According to r2SCAN+rVV10, rhombohedral ZnSn(BO$_3$)$_2$ in R-3 has a net magnetization of 0.00 μ_B/atom.

According to DFT-r2SCAN, orthorhombic Th$_2$Se$_3$ (thorium sesquiselenide) in Pnma has an atomic volume of 26.5 Å³/atom.